Calculations on BaNCOCl in P2$_1$/m, #11 with PBE yield a static dielectric constant of 8.
Calculations on CdZnO2 in R-3m with LAK (remark: doubtful: it includes the strain energy of another functional's geometry) yield a total-energy difference E − E_Pmc21 of 96.27 meV/atom.